DFT results

compound & space group & method & energy of formation [eV per atom] \\
\hline
monoclinic In3GaPSb3 & Pm, monoclinic & r2SCAN meta-GGA & -0.22 \\
HfTiSe2Te2 & P-3m1 & DFT-LDA & -0.94 \\
rhombohedral VGaO3 & R-3, rhombohedral & HSE06 hybrid DFT & -2.34 \\
cubic Rb3SeF & Pm-3m, cubic & r2SCAN meta-GGA & -1.91 \\
HfSi6C2Ge5 & R3m & N12 & 0.21 \\
Zr4AuGe & I422 & DFT-LDA & -0.59 \\
cubic AgAl & P2_13, cubic & SevenNet-l3i5 (machine-learned potential) & -0.08 \\
cubic Li6PO5F & F-43m, cubic & RPA@r2SCAN & -2.45 \\